First-principles data

compound & space group & case & method & result \\
\hline
gamma'-MoC & - & at p = 4 GPa & PBEsol+DMFT & maximum long-time d-shell magnetic moment in the paramagnetic phase 0.126 μ_B; largest instantaneous d-shell moment m_inst 1.724 μ_B; effective mass enhancement 1.090 \\
FeCo₂Ga & #225 & +0.8% (001) biaxial strain & PBEsol+DMFT & maximum long-time d-shell magnetic moment in the paramagnetic phase 2.591 μ_B; largest instantaneous d-shell moment m_inst 2.794 μ_B \\
NiPd2Pt3Sb6 & R-3 & - & PBEsol+DMFT & maximum long-time d-shell magnetic moment in the paramagnetic phase 0.107 μ_B; largest instantaneous d-shell moment m_inst 0.973 μ_B; effective mass enhancement 1.087 \\
VPt3 & Pm-3m & +2% uniaxial strain along [111], other dimensions held & PBEsol+DMFT & maximum long-time d-shell magnetic moment in the paramagnetic phase 1.407 μ_B; largest instantaneous d-shell moment m_inst 2.245 μ_B; effective mass enhancement 2.143 \\
MnSe & #26 & lattice fixed to that of MnS & PBEsol+DMFT & maximum long-time d-shell magnetic moment in the paramagnetic phase 4.682 μ_B; largest instantaneous d-shell moment m_inst 4.716 μ_B \\
Mo & #229 & - & PBEsol+DMFT & maximum long-time d-shell magnetic moment in the paramagnetic phase 0.000 μ_B; largest instantaneous d-shell moment m_inst 1.749 μ_B; effective mass enhancement 1.102 \\
A15 Cr₃Pt & - & at p = 6 GPa & PBEsol+DMFT & maximum long-time d-shell magnetic moment in the paramagnetic phase 0.529 μ_B; largest instantaneous d-shell moment m_inst 2.108 μ_B; effective mass enhancement 1.562 \\
TaW₃Ni₂ & #42 & - & PBEsol+DMFT & maximum long-time d-shell magnetic moment in the paramagnetic phase 0.090 μ_B; largest instantaneous d-shell moment m_inst 1.094 μ_B; effective mass enhancement 1.090 \\
FePd₂Cu & #123 & - & PBEsol+DMFT & maximum long-time d-shell magnetic moment in the paramagnetic phase 2.881 μ_B; largest instantaneous d-shell moment m_inst 3.005 μ_B \\
CaRhP & #194 & lattice fixed to that of CaAuP & PBEsol+DMFT & maximum long-time d-shell magnetic moment in the paramagnetic phase 0.105 μ_B; largest instantaneous d-shell moment m_inst 1.152 μ_B; effective mass enhancement 1.119 \\
Ru4NiPt3P4 & P-43m & - & PBEsol+DMFT & maximum long-time d-shell magnetic moment in the paramagnetic phase 0.099 μ_B; largest instantaneous d-shell moment m_inst 1.477 μ_B; effective mass enhancement 1.148 \\
CoV & #221 & - & PBEsol+DMFT & maximum long-time d-shell magnetic moment in the paramagnetic phase 0.819 μ_B; largest instantaneous d-shell moment m_inst 1.987 μ_B; effective mass enhancement 2.232 \\